Simulation summary

Formula, Space group, Functional, Remark, Result
trigonal RuMnLaO6, "P312, No. 149", r2SCAN+rVV10, -, largest atomic magnetic moment 2.44 μ_B; saturation magnetic polarisation Js 0.00 T; energy of the lowest non-ferromagnetic order relative to the ferromagnetic state -78 meV per magnetic atom
tetragonal BiRhCo, "I-4m2, No. 119", r2SCAN+rVV10, -, largest atomic magnetic moment 2.11 μ_B; saturation magnetic polarisation Js 0.00 T; abs(P(EF)) 0.00 %; energy of the lowest non-ferromagnetic order relative to the ferromagnetic state -46 meV per magnetic atom
MoTcBr7, P-1, r2SCAN+rVV10, -, largest atomic magnetic moment 2.12 μ_B; saturation magnetic polarisation Js 0.00 T
Ti2Mn3Al, P63/mmc, r2SCAN meta-GGA, -, largest atomic magnetic moment 2.86 μ_B; saturation magnetic polarisation Js 0.00 T; abs(P(EF)) 0.00 %; energy of the lowest non-ferromagnetic order relative to the ferromagnetic state -181 meV per magnetic atom
monoclinic RuBiO5, "C2/c, No. 15", r2SCAN+rVV10, the magnetic order is undecided, largest atomic magnetic moment 0.10 μ_B; saturation magnetic polarisation Js 0.02 T; abs(P(EF)) 21 %; energy of the lowest non-ferromagnetic order relative to the ferromagnetic state 1 meV per magnetic atom
rhombohedral AlMn6Ti4Ge, "R-3m, No. 166", r2SCAN meta-GGA, -, largest atomic magnetic moment 2.82 μ_B; saturation magnetic polarisation Js 0.00 T; abs(P(EF)) 0.00 %
tetragonal BiCu2V, "P42/mmc, No. 131", r2SCAN+rVV10, -, largest atomic magnetic moment 2.22 μ_B; saturation magnetic polarisation Js 0.00 T; abs(P(EF)) 0.00 %; energy of the lowest non-ferromagnetic order relative to the ferromagnetic state -277 meV per magnetic atom
orthorhombic Mn3CuLa4P3O4Te, "Pmm2, No. 25", r2SCAN meta-GGA, -, largest atomic magnetic moment 3.77 μ_B; saturation magnetic polarisation Js 0.00 T; energy of the lowest non-ferromagnetic order relative to the ferromagnetic state -298 meV per magnetic atom